DFT results

Q: What does r2SCAN give for Hf4Co4Si7 (I4/mmm)?
A: The Co-site V_zz is -2.78 ×10²¹ V/m², the quadrupole asymmetry parameter for cobalt is 0.83, the magnitude of the Co quadrupole coupling constant is 28.2 MHz and the highest pure quadrupole resonance frequency of cobalt is 5.60 MHz.

Q: What does r2SCAN give for monoclinic MnCu₂Au₂ (C2/m)?
A: The Mn-site V_zz is 2.23 ×10²¹ V/m², the quadrupole asymmetry parameter for manganese is 0.01, the magnitude of the Mn quadrupole coupling constant is 17.8 MHz, the highest pure quadrupole resonance frequency of manganese is 5.34 MHz, the Cu-site V_zz is -0.86 ×10²¹ V/m² and the quadrupole asymmetry parameter for copper is 0.90.

Task: estimate the r2SCAN result for cubic CuCoCr₄S₈ (F4̄3m).
Answer: Cu-site V_zz 0.00 ×10²¹ V/m², Co-site V_zz 0.00 ×10²¹ V/m², Cr-site V_zz -0.43 ×10²¹ V/m², quadrupole asymmetry parameter for chromium 0.00, magnitude of the Cr quadrupole coupling constant 1.55 MHz and highest pure quadrupole resonance frequency of chromium 0.776 MHz

Task: estimate the r2SCAN result for tetragonal BiCu₂AlS₄ (I4̄2m).
Answer: S-site V_zz 3.04 ×10²¹ V/m², quadrupole asymmetry parameter for sulfur 0.71, magnitude of the S quadrupole coupling constant 5.10 MHz and highest pure quadrupole resonance frequency of sulfur 2.76 MHz

Q: What does r²SCAN+rVV10 give for orthorhombic RbCuZrTe₂S (Cmcm)?
A: The Rb-site V_zz is 3.73 ×10²¹ V/m², the quadrupole asymmetry parameter for rubidium is 0.12, the magnitude of the Rb quadrupole coupling constant is 12.0 MHz, the highest pure quadrupole resonance frequency of rubidium is 6.04 MHz, the Cu-site V_zz is 3.01 ×10²¹ V/m² and the quadrupole asymmetry parameter for copper is 0.86.

Q: What does r2SCAN give for Ti5C3As2 (R-3m)?
A: The As-site V_zz is -12.2 ×10²¹ V/m², the quadrupole asymmetry parameter for arsenic is 0.00, the magnitude of the As quadrupole coupling constant is 91.9 MHz and the highest pure quadrupole resonance frequency of arsenic is 46.0 MHz.

Task: estimate the r²SCAN+rVV10 result for monoclinic Sr₆BiSb₂P (P2₁/c).
Answer: Bi-site V_zz 23.6 ×10²¹ V/m², quadrupole asymmetry parameter for bismuth 0.61, magnitude of the Bi quadrupole coupling constant 241 MHz, highest pure quadrupole resonance frequency of bismuth 38.9 MHz, Sb-site V_zz -6.40 ×10²¹ V/m² and quadrupole asymmetry parameter for antimony 0.60

Task: estimate the r2SCAN result for Ca2AgGe2 (C2/m).
Answer: Ag-site V_zz 7.85 ×10²¹ V/m² and quadrupole asymmetry parameter for silver 0.47

Task: estimate the r²SCAN+rVV10 result for C4H16I4N2O2Pb (P21/c).
Answer: O-site V_zz -17.3 ×10²¹ V/m², quadrupole asymmetry parameter for oxygen 0.83, magnitude of the O quadrupole coupling constant 10.7 MHz and highest pure quadrupole resonance frequency of oxygen 2.90 MHz

Task: estimate the r²SCAN+rVV10 result for monoclinic Cs₂Sc₂HfTe₆ (C2/m).
Answer: Cs-site V_zz -10.3 ×10²¹ V/m², quadrupole asymmetry parameter for cesium 0.04, magnitude of the Cs quadrupole coupling constant 0.850 MHz, highest pure quadrupole resonance frequency of cesium 0.182 MHz, Sc-site V_zz -0.66 ×10²¹ V/m² and quadrupole asymmetry parameter for scandium 0.08

Task: estimate the r2SCAN result for TmNiC2 (Amm2).
Answer: Ni-site V_zz -0.74 ×10²¹ V/m², quadrupole asymmetry parameter for nickel 0.06, magnitude of the Ni quadrupole coupling constant 2.89 MHz, highest pure quadrupole resonance frequency of nickel 1.44 MHz, C-site V_zz -2.61 ×10²¹ V/m² and quadrupole asymmetry parameter for carbon 0.24

Task: estimate the r2SCAN result for monoclinic HfMoSb₄ (Cm).
Answer: Hf-site V_zz -9.40 ×10²¹ V/m², quadrupole asymmetry parameter for hafnium 0.32, magnitude of the Hf quadrupole coupling constant 766 MHz, highest pure quadrupole resonance frequency of hafnium 163 MHz, Mo-site V_zz -8.02 ×10²¹ V/m² and quadrupole asymmetry parameter for molybdenum 0.61

Q: What does r2SCAN give for tetragonal Y₂InGa (P4/mmm)?
A: The Ga-site V_zz is -5.71 ×10²¹ V/m², the quadrupole asymmetry parameter for gallium is 0.00, the magnitude of the Ga quadrupole coupling constant is 23.6 MHz and the highest pure quadrupole resonance frequency of gallium is 11.8 MHz.

Q: What does r²SCAN+rVV10 give for monoclinic Cs₅TlBr₆ (C2/m)?
A: The Tl-site V_zz is 0.43 ×10²¹ V/m² and the quadrupole asymmetry parameter for thallium is 0.52.

Task: estimate the r²SCAN+rVV10 result for orthorhombic KSO₂Br (Pmmn).
Answer: K-site V_zz 1.10 ×10²¹ V/m², quadrupole asymmetry parameter for potassium 0.33, magnitude of the K quadrupole coupling constant 1.60 MHz, highest pure quadrupole resonance frequency of potassium 0.816 MHz, S-site V_zz -17.4 ×10²¹ V/m² and quadrupole asymmetry parameter for sulfur 0.53

Task: estimate the r2SCAN result for tetragonal SrPd₂AsP (I4/mmm).
Answer: Sr-site V_zz -0.87 ×10²¹ V/m², quadrupole asymmetry parameter for strontium 0.00, magnitude of the Sr quadrupole coupling constant 6.40 MHz, highest pure quadrupole resonance frequency of strontium 1.07 MHz, As-site V_zz 9.11 ×10²¹ V/m² and quadrupole asymmetry parameter for arsenic 0.00